Within r2SCAN, Ba$_{3}$Pd$_{3}$Ga [C2/m, monoclinic] is found to have an elastic modulus c$_{46}$ of 0.5 GPa.